* ZrSnSe₂Te₂, 2D slab: GGA-PBEsol (remark: doubtful) work function 5.23 eV
* NbSSe, sheet, on the lattice of MoSSe: GGA-PBEsol (remark: doubtful) work function 5.71 eV
* ordered Hf₀.₅Ti₀.₅SeTe, 2D slab: r²SCAN (remark: doubtful) work function 5.04 eV
* C, 2D slab, -3% uniaxial strain along a shortest lattice vector: DFT-LDA (remark: doubtful) work function 4.38 eV